| formula | theory | remark | nearest-neighbor Mo distance at the step foot [Å] | Bader net atomic charge at the bottom of the step [e] | magnitude of the Hirshfeld spin moment at the step's foot [Bohr magnetons] |
|---|---|---|---|---|---|
| single Zn atom adsorbed at a close-packed step of Mo(110) | r²SCAN+rVV10 | the slab's magnetism may be an artefact | 2.57 | -0.16 | 0.00 |